Simulation summary

Q: What does DD-r2SCAN give for antisite P on the In sublattice paired with substitutional Se on the P site in zinc-blende InP (energetically preferred configuration in each charge state)?
A: The charge-state +1 relaxation volume, Fermi level pinned to the valence band edge is -0.2 Å3, the charge-state +1 relaxation volume, Fermi level pinned to the conduction band edge is 13.8 Å3, the gradient of formation energy against tensile biaxial strain, (001) plane, charge +1, p-type limit (E_F at VBM) is 1 meV/%, the strain derivative of the defect formation energy for uniaxial stress along [110] (tensile strain positive), charge state +1, E_F at the VBM, minimum over defect orientations is -58 meV/% and the maximum strain derivative of the defect formation energy over orientations, uniaxial tension along [110], charge state +1, Fermi level at the VBM is 59 meV/%.

Task: estimate the DD-PBE0 on HSE06 geometries result for substitutional C on the O site paired with substitutional Sc on the Hf site in ordered Hf0.5Zr0.5O2 (space group Pc) (polar orthorhombic phase, Hf and Zr in alternate (001) planes, charge +2, spin 1/2, on the O site with 1 Hf and 2 Zr at a mean 2.11 Å, about C1 symmetry, nucleus: Zr with 6 O at 2.02 to 2.35 Å and 1 C at 2.22 Å, 2.22 Å from the atom with the most spin) (remark: the isotropic part lacks core polarization).
Answer: ⁹¹Zr anisotropic hyperfine coupling constant b (A∥ = a + 2b) -11.1 MHz

Q: What does DD-r2SCAN give for B on Si's site next to a vacancy of N in β-Si3N4 (space group P63/m) (on the N site with 3 Si neighbours at a mean 1.73 Å, net spin 0 μB at charge +2 and 1 μB at charge +1) (remark: one charge is never the lowest (negative U))?
A: The E(2+/+) - E_VBM is 2.09 eV and the E_CBM - E(2+/+) is 4.86 eV.

Q: What does RPBE//rev-vdW-DF2 give for the surface reaction Ru(dmbd)(CO)3* -> Ru(CH3C(CH)C(CH2)CH3)(CO)3* + H* over the (0001) facet of Ru precovered with 7.5 CO per nm² (1.59 nm² cell, dmbd: 2,3-dimethylbutadiene) (remark: the barrier may be too high, as the path starts above the reactants' lowest state; only an estimate, as no saddle converged; the reactant is unbound in this method, so this means little)?
A: The barrier height from the adsorbed reactant to the transition state is 1.62 eV.